DFT results

| Formula | System | Method | Remark | Result |
|---|---|---|---|---|
| NH3_ads + Br_ads → NH2_ads + HBr_ads on the Al-terminated D023-ZrAl3(110) surface | - | optB88-vdW//rev-vdW-DF2 | the same calculation in rev-vdW-DF2 missed its lab check | activation barrier with respect to the separately adsorbed reactants 1.59 eV |
| step MeCp* + O* → cyclo[C(CH2)CHCHCHCH]* + OH* at Rh(100) | - | r2SCAN+rVV10//rev-vdW-DF2 | the same calculation in rev-vdW-DF2 missed its lab check | activation barrier with respect to the separately adsorbed reactants 0.80 eV |
| surface step CH2CHCCCHCHC* + O* → CHCHCCCHCHC* + OH* on the (100) face of iridium | - | optB88-vdW//rev-vdW-DF2 | the same calculation in rev-vdW-DF2 missed its lab check | activation barrier with respect to the separately adsorbed reactants 1.17 eV |
| reaction H2* + Cl* → HCl* + H* on Mo(321) precovered with 7.2 Cl per nm² | lateral cell area: 1.11 nm² | RPBE//rev-vdW-DF2 | the barrier may be too high, as the path starts above the reactants' lowest state | activation barrier with respect to the separately adsorbed reactants 1.77 eV; reverse barrier height, E_b,rev, from products at infinite separation on the surface 0.90 eV |
| surface step Al(CH3)2ClI* + Cu* → Al(CH3)ClI* + Cu(CH3)* on the Al/Cu-terminated (101) surface of θ-CuAl2 | - | optB88-vdW//rev-vdW-DF2 | the same calculation in rev-vdW-DF2 missed its lab check | activation barrier with respect to the separately adsorbed reactants 1.27 eV |
| reaction MoH2Cp2* + H* → MoH2(Cp)* + CpH* on Mo/Si-terminated tetragonal MoSi2(110) | - | rev-vdW-DF2 | this method missed its lab check; only an estimate, as no saddle converged | activation barrier with respect to the separately adsorbed reactants 0.94 eV |
| NH3* + F* → NH2* + HF* on Al-terminated NiAl(100) | - | optB88-vdW//rev-vdW-DF2 | the same calculation in rev-vdW-DF2 missed its lab check; a lower minimum lies just before the saddle; a reactant or product has no intact minimum | activation barrier with respect to the separately adsorbed reactants 1.83 eV |
| surface step WO(C2H5)F3* + H* → WOF3* + C2H6* on the (110) face of tungsten | - | rev-vdW-DF2 | this method missed its lab check | activation barrier with respect to the separately adsorbed reactants 1.15 eV |
| reaction of adsorbed SiCH3 with adsorbed H to give adsorbed CH4 and adsorbed Si on the (110) surface of CoSi2 terminated by both Co and Si | - | rev-vdW-DF2 | this method missed its lab check | activation barrier with respect to the separately adsorbed reactants 2.12 eV |
| the reaction Al(N(CH3)2)3* + NiCl2* → Al(N(CH3)2)3Cl* + NiCl* on Al-terminated Ni2Al3(10-11) | - | r2SCAN+rVV10//rev-vdW-DF2 | the same calculation in rev-vdW-DF2 missed its lab check | activation barrier with respect to the separately adsorbed reactants 1.26 eV |
| aluminum-assisted abstraction RuF5* + Al* → RuF4* + AlF* on Ru(0001) precovered with 13.8 Al per nm² | lateral cell area: 1.02 nm² | r2SCAN+rVV10//rev-vdW-DF2 | the same calculation in rev-vdW-DF2 missed its lab check on clean surfaces' barriers; an adsorbed state may be short-lived; it may split as it lands; the surface itself rearranges; the barrier may be too high, as the path starts above the reactants' lowest state; further bonds break past the saddle | activation barrier with respect to the separately adsorbed reactants 2.10 eV |
| AlH3* + CuI* → AlH3I* + Cu* on Al/Cu-terminated η2-CuAl(001) (b < c < a setting) | - | optB88-vdW//rev-vdW-DF2 | the same calculation in rev-vdW-DF2 missed its lab check | activation barrier with respect to the separately adsorbed reactants 0.75 eV |
| reaction NH* + O* → OH* + N* on Si/Ti-terminated C54-TiSi2(131) (axes a < b < c) | - | optB88-vdW//rev-vdW-DF2 | the same calculation in rev-vdW-DF2 missed its lab check | activation barrier with respect to the separately adsorbed reactants 2.00 eV |
| reaction WOF4* + Si* → WOF3* + SiF* on Si-terminated tetragonal WSi2(112) precovered with 12.9 O per nm² | lateral cell area: 1.24 nm² | optB88-vdW//rev-vdW-DF2 | the same calculation in rev-vdW-DF2 missed its lab check on clean surfaces' barriers; the surface itself rearranges; it may split as it lands; the layer rearranges into a higher form than its reference, and a lower one may exist; the barrier may be too high, as the path starts above the reactants' lowest state; may include a further rebuilding of the surface | activation barrier with respect to the separately adsorbed reactants 2.98 eV |
| the reaction MoH2Cp2* + H* → MoHCp2* + H2* on Si-terminated Mo5Si3(110) | - | rev-vdW-DF2 | this method missed its lab check; a lower path, on which other bonds change too, may exist | activation barrier with respect to the separately adsorbed reactants 1.69 eV |
| reaction Ni(Me-amd)2* + O* → Ni(Me-amd)* + CH3NC(CH3)(O)NCH3* on Ni(111) | Me-amd: N,N'-dimethylacetamidinate | rev-vdW-DF2 | this method missed its lab check; only an estimate, as no saddle converged | activation barrier with respect to the separately adsorbed reactants 2.71 eV |
| reaction H2* + Br* → HBr* + H* on Si-terminated ZrSi2(021) (axes c < a < b) | - | rev-vdW-DF2 | this method missed its lab check | activation barrier with respect to the separately adsorbed reactants 1.37 eV |
| Ta(CH3)3Cl2* + H* → Ta(CH3)3Cl* + HCl* at the Al-terminated (110) facet of Al3Ta with 17.2 H per nm² already preadsorbed | lateral cell area: 1.4 nm² | RPBE//rev-vdW-DF2 | the surface itself rearranges; the layer rearranges into a higher form than its reference, and a lower one may exist; the barrier may be too high, as the path starts above the reactants' lowest state; the search may have missed a lower arrangement of the layer; may include a further rebuilding of the surface; the path's real top is probably higher; a lower path may have been missed; only an estimate, as no saddle converged | activation barrier with respect to the separately adsorbed reactants 3.31 eV |